First-principles data

At the r2SCAN+rVV10 level, a top In atom (originally bonded to 3 O and 3 F) carrying 1 Me2amd (the surface has 1 F fewer; Me2amd = N,N'-dimethylacetamidinate) on fluorinated bixbyite In$_{2}$O$_{3}$(111) with 3.4 F/nm² (A = 1.78 nm² per surface cell) (remark: a state may be metastable) shows a Bader net atomic charge (NAC) of In of 1.92 e, a sum of the Bader charges of the ligands of -0.44 e, a Δz(In), outward positive of 0.13 angstrom, a shortest surface bond of the In atom of 2.09 angstrom and a no. of In-surface bonds left of 5.
According to r2SCAN+rVV10, the reaction In (adatom) + Ga (top layer) → In (top layer) + Ga (adatom) (incorporation of an adatom) on clean GaN(10-10) (1.32 nm² cell) has a Bader charge of the In atom (in the top layer) of 1.13 e.